Calculated properties

Calculations on a free-standing 3.13 nm thick (001) film of MoSi2 (moly disilicide) (I4/mmm) (slab of 24 atomic planes cleaved to leave Si 1.29 Å above the underlying Mo plane on each face, conduction along [110] at 300 K) with PBEsol on rescaled r2SCAN geometries (remark: not checked against measurements) yield a ballistic conductance per width of 7.64 G₀/nm, a ballistic conductance per cross-sectional area of 0.190 ×10¹⁵ S/m², a ratio to the bulk's ballistic conductance per area of 1.56 and a ratio to the bulk's conductivity (at the same constant relaxation time) of 1.33.